## Ga4SiGeSe2 (#82)
MACE-MPA-0 (machine-learned potential) results
bulk modulus: 50 GPa

## As2SSe2 (#166)
rev-vdW-DF2 results
bulk modulus: 41 GPa

## V3C2 (#63)
PET-OMat-S (machine-learned potential) results
bulk modulus: 270 GPa

## Sr3PtGa3Ge2 (#189)
PBEsol results
bulk modulus: 59 GPa